Computed values

[r2SCAN meta-GGA] monoclinic Zr4Hf3N7 (#12), +3% biaxial strain in the (001) plane: a-axis length = 14.47 angstrom, cell length b = 3.313 angstrom, c-axis lattice parameter = 7.788 angstrom, crystal density = 9.640 g/cc, mean nearest-neighbor separation = 2.273 angstrom, shortest Hf–neighbor distance in the first coordination shell = 2.250 angstrom
[DFT (PBEsol)] monoclinic Ge11Si (#8), -1% biaxial strain in the (010) plane: a-axis length = 17.21 angstrom, cell length b = 4.033 angstrom, c-axis lattice parameter = 7.944 angstrom, crystal density = 5.117 g/cc, mean nearest-neighbor separation = 2.426 angstrom, shortest Si–neighbor distance in the first coordination shell = 2.396 angstrom
[DFT (PBEsol)] rhombohedral Ta2WCo9 (#160): a-axis length = 5.069 angstrom, c-axis lattice parameter = 18.42 angstrom, crystal density = 13.08 g/cc, mean nearest-neighbor separation = 2.451 angstrom, shortest Ta–neighbor distance in the first coordination shell = 2.535 angstrom, maximum distance from Ta to its first-shell neighbors = 2.584 angstrom
[r2SCAN meta-GGA] rhombohedral TaMo (#166), +3% biaxial strain in the (0001) plane: a-axis length = 9.440 angstrom, c-axis lattice parameter = 5.378 angstrom, crystal density = 13.29 g/cc, mean nearest-neighbor separation = 2.689 angstrom, shortest Ta–neighbor distance in the first coordination shell = 2.689 angstrom, maximum distance from Ta to its first-shell neighbors = 2.869 angstrom
[r2SCAN meta-GGA] B3V3N8 (P-6), -1.5% uniaxial strain along [1-100]: a-axis length = 7.335 angstrom, c-axis lattice parameter = 2.866 angstrom, crystal density = 3.658 g/cc, mean nearest-neighbor separation = 1.627 angstrom, shortest V–neighbor distance in the first coordination shell = 1.749 angstrom, maximum distance from V to its first-shell neighbors = 1.845 angstrom
[DFT (PBE)] Ta2WCN2 (Amm2), +3% uniaxial strain along [010]: a-axis length = 2.893 angstrom, cell length b = 9.462 angstrom, c-axis lattice parameter = 5.123 angstrom, crystal density = 13.87 g/cc, mean nearest-neighbor separation = 2.076 angstrom, shortest Ta–neighbor distance in the first coordination shell = 2.177 angstrom
[DFT (PBEsol)] tetragonal ScGaAl2N4 (#111), at 15 GPa: a-axis length = 4.399 angstrom, c-axis lattice parameter = 4.465 angstrom, crystal density = 4.317 g/cc, mean nearest-neighbor separation = 1.891 angstrom, shortest N–neighbor distance in the first coordination shell = 1.866 angstrom, maximum distance from N to its first-shell neighbors = 2.008 angstrom
[DFT (PBEsol)] monoclinic Ta2Nb2Si3Ge (#6): a-axis length = 4.917 angstrom, cell length b = 3.230 angstrom, c-axis lattice parameter = 8.000 angstrom, crystal density = 9.207 g/cc, mean nearest-neighbor separation = 2.647 angstrom, conventional unit cell angle β = 90.01 deg